Simulation summary

formula  case  method  remark  result
AlP (F-43m) with Zn replacing 1.56% of the Al atoms (3.8×10²⁰ cm⁻³)  without spin-orbit coupling, periodic arrangement of neutral dopant atoms, undoped bulk r2SCAN cell dimensions  DFT (r2SCAN)  the same calculation in HSE06 missed its lab check  calculated change in the band gap (undoped host with as many holes in jellium) 0.013 eV; optical effective mass (undoped host with as many holes in jellium) 0.628 m_e; unscreened plasma energy (undoped host with as many holes in jellium) 0.913 eV
Si (Fd-3m) with Zn on 3.12% of the Si sites (1.5×10²¹ cm⁻³)  periodic array of neutral dopants, at the undoped r2SCAN lattice, no spin-orbit coupling  TASK on r2SCAN geometries  the same calculation in HSE06 missed its lab check  calculated change in the band gap (undoped host with as many holes in jellium) 0.068 eV; optical effective mass (undoped host with as many holes in jellium) 0.405 m_e; unscreened plasma energy (undoped host with as many holes in jellium) 3.25 eV
BAs (space group F-43m) doped with Be to 2.3×10²¹ cm⁻³ (6.25% substitution of B)  without spin-orbit coupling, periodic arrangement of neutral dopant atoms, undoped bulk r2SCAN cell dimensions  HSE06 on r2SCAN geometries  this method missed its lab check  calculated change in the band gap (undoped host with as many holes in jellium) -0.035 eV; optical effective mass (undoped host with as many holes in jellium) 0.374 m_e; unscreened plasma energy (undoped host with as many holes in jellium) 2.90 eV
CdTe (F-43m) with Sb replacing 6.25% of the Te atoms (9.0×10²⁰ cm⁻³)  neutral dopants in a periodic supercell, lattice constants fixed at the undoped r2SCAN+rVV10 values, without SOC  TASK on r2SCAN geometries  the same calculation in HSE06 missed its lab check  calculated change in the band gap (undoped host with as many holes in jellium) 0.033 eV; rise of the absorption edge (undoped host with as many holes in jellium) 0.393 eV; optical effective mass (undoped host with as many holes in jellium) 0.646 m_e; unscreened plasma energy (undoped host with as many holes in jellium) 1.39 eV
Fd-3m diamond doped to a level of 5.5×10²¹/cm³ by replacing 3.12% of its C with Sb  without spin-orbit coupling, periodic arrangement of neutral dopant atoms, undoped bulk r2SCAN cell dimensions  LAK on r2SCAN geometries  the same calculation in HSE06 missed its lab check  calculated change in the band gap (undoped host with as many electrons in jellium) -0.030 eV; optical effective mass (undoped host with as many electrons in jellium) 0.461 m_e; unscreened plasma energy (undoped host with as many electrons in jellium) 4.07 eV
3C-SiC (F-43m) with Se on 3.12% of the C sites (1.5×10²¹ cm⁻³)  periodic array of neutral dopants, at the undoped r2SCAN lattice, no spin-orbit coupling  DFT (r2SCAN)  the same calculation in HSE06 missed its lab check  calculated change in the band gap (undoped host with as many electrons in jellium) -0.027 eV; optical effective mass (undoped host with as many electrons in jellium) 0.411 m_e; unscreened plasma energy (undoped host with as many electrons in jellium) 3.18 eV
AlP (space group F-43m) doped with Be to 1.5×10²¹ cm⁻³ (6.25% substitution of Al)  without spin-orbit coupling, periodic arrangement of neutral dopant atoms, undoped bulk r2SCAN cell dimensions  LAK on r2SCAN geometries  the same calculation in HSE06 missed its lab check  calculated change in the band gap (undoped host with as many holes in jellium) 0.050 eV; optical effective mass (undoped host with as many holes in jellium) 0.698 m_e; unscreened plasma energy (undoped host with as many holes in jellium) 1.73 eV
Pmc2₁ MgZnO2 with an Al-for-Zn substitution level of 3.12% (6.6×10²⁰ cm⁻³)  ordered alloy, periodic dopants in charge state q = 0, undoped lattice parameters from r2SCAN, w/o SOC  LAK on r2SCAN geometries  the same calculation in HSE06 missed its lab check  calculated change in the band gap (undoped host with as many electrons in jellium) -0.004 eV; rise of the absorption edge (undoped host with as many electrons in jellium) 0.742 eV; optical effective mass (undoped host with as many electrons in jellium) 0.440 m_e; unscreened plasma energy (undoped host with as many electrons in jellium) 1.44 eV
CdTe (F-43m) with Cu replacing 3.12% of the Cd atoms (4.5×10²⁰ cm⁻³)  neutral dopants in a periodic supercell, lattice constants fixed at the undoped r2SCAN+rVV10 values, without SOC  TASK on r2SCAN geometries  the same calculation in HSE06 missed its lab check  calculated change in the band gap (undoped host with as many holes in jellium) 0.017 eV; rise of the absorption edge (undoped host with as many holes in jellium) 0.257 eV; optical effective mass (undoped host with as many holes in jellium) 0.622 m_e; unscreened plasma energy (undoped host with as many holes in jellium) 1.00 eV
α-Ga2O3 (R-3c) with Si on 6.25% of the Ga sites (2.6×10²¹ cm⁻³)  periodic array of neutral dopants, at the undoped r2SCAN lattice, no spin-orbit coupling  LAK on r2SCAN geometries  the same calculation in HSE06 missed its lab check  calculated change in the band gap (undoped host with as many electrons in jellium) -0.030 eV; optical effective mass (undoped host with as many electrons in jellium) 0.532 m_e; unscreened plasma energy (undoped host with as many electrons in jellium) 2.59 eV
InSb (F-43m) with Zn replacing 6.25% of the In atoms (9.0×10²⁰ cm⁻³)  neutral dopants in a periodic supercell, lattice constants fixed at the undoped r2SCAN+rVV10 values, without SOC  HSE06 on r2SCAN geometries  this method missed its lab check  calculated change in the band gap (undoped host with as many holes in jellium) -0.018 eV; rise of the absorption edge (undoped host with as many holes in jellium) 0.593 eV; optical effective mass (undoped host with as many holes in jellium) 0.394 m_e; unscreened plasma energy (undoped host with as many holes in jellium) 1.78 eV
AlAs (F-43m) with Te replacing 3.12% of the As atoms (6.8×10²⁰ cm⁻³)  without spin-orbit coupling, periodic arrangement of neutral dopant atoms, undoped bulk r2SCAN cell dimensions  LAK on r2SCAN geometries  the same calculation in HSE06 missed its lab check  calculated change in the band gap (undoped host with as many electrons in jellium) -0.002 eV; optical effective mass (undoped host with as many electrons in jellium) 0.433 m_e; unscreened plasma energy (undoped host with as many electrons in jellium) 1.48 eV
InGaZnO4 (R3m) doped with tungsten to 7.7×10²⁰ atoms/cm³ (6.25% of the gallium sites)  Ga and Zn separated into different layers, periodic neutral dopants, undoped r2SCAN lattice parameters, site sym. 3m, w/o SOC  TASK on r2SCAN geometries  the same calculation in HSE06 missed its lab check; another form is close in energy, and other methods may prefer it  calculated change in the band gap (undoped host with as many electrons in jellium) -0.023 eV; rise of the absorption edge (undoped host with as many electrons in jellium) 0.906 eV; optical effective mass (undoped host with as many electrons in jellium) 0.399 m_e; unscreened plasma energy (undoped host with as many electrons in jellium) 1.63 eV
AlAs (space group F-43m) doped with Si to 1.4×10²¹ cm⁻³ (6.25% substitution of Al)  without spin-orbit coupling, periodic arrangement of neutral dopant atoms, undoped bulk r2SCAN cell dimensions  TASK on r2SCAN geometries  the same calculation in HSE06 missed its lab check  calculated change in the band gap (undoped host with as many electrons in jellium) -0.101 eV; optical effective mass (undoped host with as many electrons in jellium) 0.408 m_e; unscreened plasma energy (undoped host with as many electrons in jellium) 2.15 eV
2H-phase MoS2 (P63/mmc) with 2.08% Sb-for-S substitution (dopant concentration 7.7×10²⁰ cm⁻³)  bulk layered compound, periodic impurities in the neutral charge state, lattice vectors from r2SCAN+rVV10 before doping, SOC off  r2SCAN on r2SCAN+rVV10 geometries  the same calculation in HSE06 missed its lab check  calculated change in the band gap (undoped host with as many holes in jellium) 0.009 eV; optical effective mass (undoped host with as many holes in jellium) 0.861 m_e; unscreened plasma energy (undoped host with as many holes in jellium) 1.11 eV
zirconium-doped Ga2O3 in the α (R-3c) phase (Zr on 6.25% of Ga sites, 2.6×10²¹ Zr atoms per cm³)  without spin-orbit coupling, periodic arrangement of neutral dopant atoms, undoped bulk r2SCAN cell dimensions  HSE06 on r2SCAN geometries  this method missed its lab check  calculated change in the band gap (undoped host with as many electrons in jellium) -0.249 eV; optical effective mass (undoped host with as many electrons in jellium) 0.492 m_e; unscreened plasma energy (undoped host with as many electrons in jellium) 2.70 eV
orthorhombic Pmc2₁ MgZnO2 with Cl at 2.6×10²¹ cm⁻³ on 6.25% of O sites  ordered alloy, periodic array of neutral dopants, site beside 2 Mg and 2 Zn, at the undoped r2SCAN lattice, site symmetry m, no spin-orbit coupling  LAK on r2SCAN geometries  the same calculation in HSE06 missed its lab check; another form is close in energy, and other methods may prefer it  calculated change in the band gap (undoped host with as many electrons in jellium) -0.029 eV; rise of the absorption edge (undoped host with as many electrons in jellium) 1.556 eV; optical effective mass (undoped host with as many electrons in jellium) 0.595 m_e; unscreened plasma energy (undoped host with as many electrons in jellium) 2.48 eV
GaSb (F-43m) with Cd on 3.12% of the Ga sites (5.5×10²⁰ cm⁻³)  periodic array of neutral dopants, at the undoped r2SCAN+rVV10 lattice, no spin-orbit coupling  TASK on r2SCAN geometries  the same calculation in HSE06 missed its lab check  calculated change in the band gap (undoped host with as many holes in jellium) 0.001 eV; rise of the absorption edge (undoped host with as many holes in jellium) 0.505 eV; optical effective mass (undoped host with as many holes in jellium) 0.307 m_e; unscreened plasma energy (undoped host with as many holes in jellium) 1.57 eV
BAs (F-43m) with Si on 1.56% of the B sites (5.7×10²⁰ cm⁻³)  periodic array of neutral dopants, at the undoped r2SCAN lattice, no spin-orbit coupling  LAK on r2SCAN geometries  the same calculation in HSE06 missed its lab check  calculated change in the band gap (undoped host with as many electrons in jellium) -0.004 eV; optical effective mass (undoped host with as many electrons in jellium) 0.335 m_e; unscreened plasma energy (undoped host with as many electrons in jellium) 1.53 eV
ZnTe (F-43m) with P on 1.56% of the Te sites (2.8×10²⁰ cm⁻³)  periodic array of neutral dopants, at the undoped r2SCAN+rVV10 lattice, no spin-orbit coupling  DFT (r2SCAN)  the same calculation in HSE06 missed its lab check  calculated change in the band gap (undoped host with as many holes in jellium) 0.005 eV; rise of the absorption edge (undoped host with as many holes in jellium) 0.203 eV; optical effective mass (undoped host with as many holes in jellium) 0.510 m_e; unscreened plasma energy (undoped host with as many holes in jellium) 0.867 eV
heavily Zn-doped GaAlAs2 (P-4m2) with 3.12% substitution on the Al sublattice (3.4×10²⁰ cm⁻³)  ordered alloy, periodic dopants in charge state q = 0, undoped lattice parameters from r2SCAN, w/o SOC  DFT (r2SCAN)  the same calculation in HSE06 missed its lab check  calculated change in the band gap (undoped host with as many holes in jellium) 0.007 eV; rise of the absorption edge (undoped host with as many holes in jellium) 0.173 eV; optical effective mass (undoped host with as many holes in jellium) 0.469 m_e; unscreened plasma energy (undoped host with as many holes in jellium) 1.00 eV
O-substituted 3C-SiC (F-43m) at a doping level of 1.5×10²¹ atoms/cm³ (3.12% of C lattice positions)  ordered doping, neutral 3m-symmetry centers, lattice parameters constrained to undoped r2SCAN values, excluding spin-orbit coupling  LAK on r2SCAN geometries  the same calculation in HSE06 missed its lab check; another form is close in energy, and other methods may prefer it  calculated change in the band gap (undoped host with as many electrons in jellium) -0.103 eV; optical effective mass (undoped host with as many electrons in jellium) 0.414 m_e; unscreened plasma energy (undoped host with as many electrons in jellium) 3.17 eV
Si3Ge (P-4m2) with Bi on 1.56% of the Ge sites (1.9×10²⁰ cm⁻³)  ordered alloy, periodic array of neutral dopants, at the undoped r2SCAN lattice, no spin-orbit coupling  DFT (r2SCAN)  the same calculation in HSE06 missed its lab check  calculated change in the band gap (undoped host with as many electrons in jellium) 0.001 eV
GaAlAs2 (space group P-4m2) with 6.25% of the As atoms replaced by Se (1.4×10²¹ cm⁻³)  ordered alloy, periodic dopants in charge state q = 0, undoped lattice parameters from r2SCAN, w/o SOC  TASK on r2SCAN geometries  the same calculation in HSE06 missed its lab check  calculated change in the band gap (undoped host with as many electrons in jellium) -0.034 eV